Calculated properties

Q: What does r²SCAN give for CaNi$_5$As$_3$ in Cmcm?
A: The interband ε2 (3 eV) is 8.1 and the interband ε2 (5 eV) is 6.9.

Task: estimate the r²SCAN result for Sr2Pd3Ge in R-3m.
Answer: interband ε2 (0.5 eV) 39, interband ε2 (0.75 eV) 45, interband ε2 (1 eV) 42, interband ε2 (1.25 eV) 24, interband ε2 (1.5 eV) 16 and interband ε2 (2 eV) 13

Q: What does r²SCAN give for SrAu$_6$Sn$_2$ in P4/mmm?
A: The interband ε2 (0.5 eV) is 34, the interband ε2 (0.75 eV) is 43, the interband ε2 (1 eV) is 46, the interband ε2 (1.25 eV) is 30, the interband ε2 (1.5 eV) is 23 and the interband ε2 (2 eV) is 25.

Q: What does r²SCAN+rVV10 give for BaSn$_2$Bi in Cmcm?
A: The interband ε2 (0.5 eV) is 56, the interband ε2 (0.75 eV) is 53, the interband ε2 (1 eV) is 48, the interband ε2 (1.25 eV) is 34, the interband ε2 (1.5 eV) is 30 and the interband ε2 (2 eV) is 20.

Task: estimate the r²SCAN result for SrMnIrSi$_2$ in I$\bar{4}$m2.
Answer: interband ε2 (0.5 eV) 25, interband ε2 (0.75 eV) 29, interband ε2 (1 eV) 20, interband ε2 (1.25 eV) 18, interband ε2 (1.5 eV) 16 and interband ε2 (2 eV) 15

Q: What does r²SCAN give for Ca3Ga4Ge2 in P-62m?
A: The interband ε2 (3 eV) is 15 and the interband ε2 (5 eV) is 4.9.

Task: estimate the r²SCAN result for Ti$_2$NiPt in Pmmn.
Answer: interband ε2 (0.5 eV) 65, interband ε2 (0.75 eV) 54, interband ε2 (1 eV) 51, interband ε2 (1.25 eV) 37, interband ε2 (1.5 eV) 29 and interband ε2 (2 eV) 22

Q: What does r²SCAN give for Mo$_2$Fe in I4/mcm?
A: The interband ε2 (3 eV) is 30 and the interband ε2 (5 eV) is 12.

Task: estimate the r²SCAN result for TaRh in P4/mmm.
Answer: interband ε2 (3 eV) 20 and interband ε2 (5 eV) 13

Task: estimate the r²SCAN result for Sc$_3$TiIn$_4$ in P4/mmm.
Answer: interband ε2 (3 eV) 14 and interband ε2 (5 eV) 13

Task: estimate the r²SCAN result for CaPd$_3$Cu$_2$ in P6/mmm.
Answer: interband ε2 (3 eV) 9.6 and interband ε2 (5 eV) 5.2

Task: estimate the r²SCAN result for DyVB$_4$ in Pbam.
Answer: interband ε2 (3 eV) 13 and interband ε2 (5 eV) 9.5

Task: estimate the r²SCAN result for V$_2$CS in R$\bar{3}$m.
Answer: interband ε2 (0.5 eV) 66, interband ε2 (0.75 eV) 53, interband ε2 (1 eV) 49, interband ε2 (1.25 eV) 29, interband ε2 (1.5 eV) 25 and interband ε2 (2 eV) 17

Task: estimate the r²SCAN result for Hf$_5$Ge$_3$P in P6$_3$/mcm.
Answer: interband ε2 (3 eV) 15 and interband ε2 (5 eV) 13

Q: What does r²SCAN give for Ta$_6$Mo in R$\bar{3}$m?
A: The interband ε2 (3 eV) is 17 and the interband ε2 (5 eV) is 17.

Q: What does r²SCAN+rVV10 give for La$_2$AsSe in R$\bar{3}$m?
A: The interband ε2 (3 eV) is 5.0 and the interband ε2 (5 eV) is 7.8.

Q: What does r²SCAN give for VRh$_4$Zn$_3$ in R$\bar{3}$m?
A: The interband ε2 (0.5 eV) is 66, the interband ε2 (0.75 eV) is 44, the interband ε2 (1 eV) is 27, the interband ε2 (1.25 eV) is 22, the interband ε2 (1.5 eV) is 27 and the interband ε2 (2 eV) is 44.

Task: estimate the r²SCAN result for BaCa2Mg3 in P4/mmm.
Answer: interband ε2 (3 eV) 5.2 and interband ε2 (5 eV) 2.2

Q: What does r²SCAN give for SrMgAgZn in R3m?
A: The interband ε2 (3 eV) is 5.5 and the interband ε2 (5 eV) is 2.9.

Task: estimate the r²SCAN result for Sc6Ni16Al7 in Fm-3m.
Answer: interband ε2 (0.5 eV) 122, interband ε2 (0.75 eV) 47, interband ε2 (1 eV) 25, interband ε2 (1.25 eV) 23, interband ε2 (1.5 eV) 25 and interband ε2 (2 eV) 16

Task: estimate the r²SCAN result for C15 HfZn$_2$ in Fd$\bar{3}$m.
Answer: interband ε2 (0.5 eV) 47, interband ε2 (0.75 eV) 55, interband ε2 (1 eV) 48, interband ε2 (1.25 eV) 33, interband ε2 (1.5 eV) 27 and interband ε2 (2 eV) 17

Task: estimate the r²SCAN+rVV10 result for La3YBi4 in Cmmm.
Answer: interband ε2 (0.5 eV) 2.2, interband ε2 (0.75 eV) 9.6, interband ε2 (1 eV) 12, interband ε2 (1.25 eV) 14, interband ε2 (1.5 eV) 12 and interband ε2 (2 eV) 11

Task: estimate the r²SCAN result for RuPdGaAl in Pmmm.
Answer: interband ε2 (3 eV) 11 and interband ε2 (5 eV) 7.3

Q: What does r²SCAN give for ZrAu$_2$Zn$_3$ in P6/mmm?
A: The interband ε2 (0.5 eV) is 37, the interband ε2 (0.75 eV) is 49, the interband ε2 (1 eV) is 43, the interband ε2 (1.25 eV) is 28, the interband ε2 (1.5 eV) is 24 and the interband ε2 (2 eV) is 16.

Q: What does r²SCAN give for CaCuIn6 in P4/mmm?
A: The interband ε2 (3 eV) is 12 and the interband ε2 (5 eV) is 3.1.

Q: What does r²SCAN give for TiVSnC in P-3m1?
A: The interband ε2 (3 eV) is 14 and the interband ε2 (5 eV) is 13.

Task: estimate the r²SCAN result for NiIrB in F$\bar{4}$3m.
Answer: interband ε2 (0.5 eV) 31, interband ε2 (0.75 eV) 32, interband ε2 (1 eV) 24, interband ε2 (1.25 eV) 25, interband ε2 (1.5 eV) 24 and interband ε2 (2 eV) 21

Q: What does r²SCAN give for Ca$_2$FeZnN in P4/mmm?
A: The interband ε2 (3 eV) is 5.8 and the interband ε2 (5 eV) is 4.3.

Q: What does r²SCAN give for Co$_2$ZnGa in I4/mmm?
A: The interband ε2 (3 eV) is 11 and the interband ε2 (5 eV) is 13.

Task: estimate the r²SCAN result for Ti$_4$SiN$_2$ in Cmcm.
Answer: interband ε2 (0.5 eV) 59, interband ε2 (0.75 eV) 53, interband ε2 (1 eV) 39, interband ε2 (1.25 eV) 32, interband ε2 (1.5 eV) 23 and interband ε2 (2 eV) 19

Q: What does r²SCAN give for ordered LaGa$_{1.5}$Al$_{1.5}$ in Pm?
A: The interband ε2 (3 eV) is 14 and the interband ε2 (5 eV) is 10.

Q: What does r²SCAN give for TiWZn in P4/nmm?
A: The interband ε2 (0.5 eV) is 48, the interband ε2 (0.75 eV) is 43, the interband ε2 (1 eV) is 42, the interband ε2 (1.25 eV) is 39, the interband ε2 (1.5 eV) is 41 and the interband ε2 (2 eV) is 31.